{"compound": "ordered MgIn0.2Al1.8Te4", "space_group": "I-4", "system": "(121) facet", "method": "r2SCAN+rVV10", "surface energy γ [J m⁻²]": 0.5}
{"compound": "LaNdWO6", "space_group": "I4_1cd", "method": "r2SCAN", "enthalpy of formation [eV per atom]": -3.2}
{"compound": "ordered Dy5Ge0.5Si4.5O17", "space_group": "Cm", "method": "r2SCAN", "volume [Å³/atom]": 13}
{"compound": "BaMo3N6", "space_group": "P-62m", "system": "(11-22) surface", "method": "r2SCAN", "remark": "perhaps lowered by a distortion", "surface energy γ [J m⁻²]": 0.4}
{"compound": "SrZnGe", "space_group": "P6_3/mmc", "method": "r2SCAN", "average formation energy E_f for a vacancy set [eV]": 1.90}
{"compound": "SbO(SO4)F", "space_group": "P21/c", "method": "r2SCAN+rVV10", "compression modulus [GPa]": 69}
{"compound": "K2TaNiAs2", "space_group": "P-4m2", "method": "r2SCAN+rVV10", "crystal density [g/cm3]": 4.52, "ΔE vs. competing phases [meV atom⁻¹]": 88, "cohesive energy [eV per atom]": 4.02, "total DOS at the Fermi energy [per eV per atom]": 0.57}
{"compound": "Ti3Ag2ZnGa6", "space_group": "P4/mmm", "method": "r2SCAN+rVV10", "enthalpy of formation [eV per atom]": -0.3}
{"compound": "MnAl", "space_group": "C2/m", "system": "(100) facet", "method": "r2SCAN", "workfunction [eV]": 4.7}
{"compound": "ordered RhGe0.5Si0.5", "space_group": "Pmc2_1", "method": "r2SCAN", "shear modulus [GPa]": 83, "Young's modulus [GPa]": 216}
{"compound": "Pr2Si2C9", "space_group": "P6/mmm", "method": "r2SCAN+rVV10", "volume [Å³/atom]": 13}
{"compound": "SnGe4O9", "space_group": "C2", "system": "(100) facet", "method": "r2SCAN", "surface energy γ [J m⁻²]": 0.8}